amorphous InGaZnO₄ quenched at 3 K/ps, O atom (bonded to 2 In and 2 Ga at 1.91 to 2.43 Å), undefected host, quenched structure no. 4 by HSE06 on r2SCAN geometries (remark: such values missed their lab check; a learned potential made the glass; the sign means little, as η is near 1) => ¹⁷O QCC (C_Q) 2.71 MHz